{"formula": "C6H14P4O4Te2", "sg": "P-1", "case": "biaxially strained by +2.4% in the (001) plane", "xc": "rVV10", "lattice constant a [Å]": 6.073, "lattice constant b [Å]": 7.786, "lattice constant c [Å]": 9.969, "density [g/cm³]": 2.078, "mean distance to the nearest neighbour [Å]": 1.371, "shortest distance from Te to its first shell of neighbours [Å]": 2.050}
{"formula": "C2Cr3HfN2", "sg": "R-3m", "xc": "PBEsol+SOC", "remark": "not the ground state", "magnetic moment [μB per atom]": 0.72}
{"formula": "Zr4NiGa", "sg": "P4/mcc", "xc": "HSE06", "density of states within about 0.4 eV of the Fermi level [states/eV per atom]": 0.854}
{"formula": "AsGa5P2Sb2", "sg": "I-4m2", "case": "biaxially strained by -1% in the (001) plane", "xc": "GGA-PBEsol", "remark": "doubtful: the gap is so narrow that the bands may be inverted", "electron effective mass [electron masses]": 0.04}
{"formula": "Sc4AuAg2Cd", "sg": "R-3m", "xc": "HSE06", "elastic constant C33 [GPa]": 169.4, "elastic constant C44 [GPa]": 35.28, "Poisson's ratio (Hill average)": 0.295, "longitudinal speed of sound in a polycrystal [km/s]": 4.461, "transverse speed of sound in a polycrystal [km/s]": 2.404, "elastic Debye temperature [K]": 292.2}
{"formula": "Mo2Pt2S5Te3", "sg": "P3m1", "xc": "mBEEF", "remark": "doubtful: it includes the strain energy of another functional's geometry", "formation energy [eV per atom]": -0.13}
{"formula": "CuF2LiPb2S2", "sg": "P-4m2", "case": "biaxially strained by -2.4% in the (001) plane", "xc": "WC", "calculated smallest direct gap [eV]": 1.433}
{"formula": "MnPb3Ru4", "sg": "I4/mmm", "xc": "AM05", "magnetic moment [μB per atom]": 0.00}
{"formula": "A15 SbTa3", "xc": "GGA-PBEsol", "calculated band gap [eV]": 0.00, "expt.": "band gap 0 eV (A15, a metal, no gap)"}
{"formula": "Al4MnNi2", "sg": "R-3m", "xc": "LDA+SOC", "calculated band gap [eV]": 0.00}
{"formula": "LuO6Sc2Y", "sg": "P-3m1", "xc": "HSE06", "formation energy [eV per atom]": -3.73}
{"formula": "Al2Mn3Si", "sg": "Cmmm", "case": "same cell size and shape as Mn3Al2Ge", "xc": "HSE06", "calculated band gap [eV]": 0.00}
{"formula": "CoCu3Mg4", "sg": "P4/mmm", "xc": "SevenNet-0 (machine-learned potential)", "remark": "without LO-TO splitting", "highest zone-center phonon [cm⁻¹]": 289}
{"formula": "GeS2", "sg": "P42/nmc", "case": "at 3 GPa", "xc": "r2SCAN50", "calculated smallest direct gap [eV]": 5.245}
{"formula": "chalcopyrite zinc silicon diphosphide", "case": "biaxially strained by +0.8% in the (001) plane", "xc": "PET-OMat-S+D3(BJ) (machine-learned potential)", "volume [Å³ per atom]": 18.8}
{"formula": "Mg2PbSe2Te", "sg": "Immm", "case": "[001] axis strained uniaxially by +2.25%", "xc": "HSE06", "electron effective mass [electron masses]": 0.30}
{"formula": "InO3Ru", "sg": "Pnma", "xc": "GGA-PBEsol", "volume [Å³ per atom]": 11.0}
{"formula": "Au2MgY", "sg": "Amm2", "xc": "WC", "remark": "doubtful: it relaxed to a cell whose proportions differ from the given one's by over 8%", "formation energy [eV per atom]": -0.68}
{"formula": "N2NbY", "sg": "P6_3/mmc", "xc": "r²SCAN", "volume [Å³ per atom]": 12.2}
{"formula": "Al2Au3La", "sg": "P6/mmm", "xc": "PBEsol+SOC", "remark": "doubtful: it includes the strain energy of another functional's geometry", "formation energy [eV per atom]": -0.63}
{"formula": "Al4SSe4Te", "sg": "Pmm2", "case": "biaxially strained by -3% in the (100) plane", "xc": "M05-2X", "calculated band gap [eV]": 5.45}
{"formula": "Al2B3N7Sc2", "sg": "Imm2", "xc": "SevenNet-0 (machine-learned potential)", "volume [Å³ per atom]": 9.3}
{"formula": "NiPtZr2", "sg": "Pmc2_1", "xc": "MACE-MPA-0 (machine-learned potential)", "volume [Å³ per atom]": 18.2}
{"formula": "6H-zinc monosulfide", "xc": "HSE06@PBE", "calculated smallest direct gap [eV]": 3.433, "expt.": "band gap 3.84 eV (6H)"}